[r²SCAN] AuZnGa in F-43m: elastic shear modulus = 12 GPa, elastic modulus = 34 GPa
[r2SCAN+rVV10] lead bromofluoride in P4/nmm: elastic shear modulus = 20 GPa, elastic modulus = 53 GPa
[r²SCAN] LaAgAs2 in Pbcm, neutral vacancy on the Ag sublattice (V_Ag): M_tot(with vacancy) − M_tot(pristine) = 0.00 μB
[r2SCAN+rVV10] Ba2BiFeS5 in Pnma, neutral vacancy on the Bi sublattice (V_Bi), Bi-rich: E_f = 2.8 eV
[r²SCAN] akimotoite (magnesium metasilicate) in R-3, H at an interstitial site (H_i): binding energy E_b of one inserted H atom = -3.50 eV, effective volume of one added hydrogen atom = 2.6 Å3, Δμ_tot of the cell upon incorporation of a single H atom = 1 μB
[r²SCAN] LuPdIn in P-62m: elastic shear modulus = 38 GPa, elastic modulus = 102 GPa
[r2SCAN+D4] LaZn3As3 in Pnma, (112) surface: surface energy γ = 0.8 J/m²
[r²SCAN] SnGe4O9 (21-31) surface in P321 (remark: perhaps lowered by a distortion): surface energy γ = 0.6 J/m²